First-principles data

- ordered Sr$_{0.5}$Ca$_{0.5}$GaN (P4mm, tetragonal), (001) surface plane, Ca-terminated, with N beneath: r2SCAN WF 2.20 eV
- antiperovskite AlLa$_3$N (Pm$\bar{3}$m, cubic), (111) surface plane, terminated by half a plane of N, with La$_3$Al beneath: r2SCAN+rVV10 WF 3.24 eV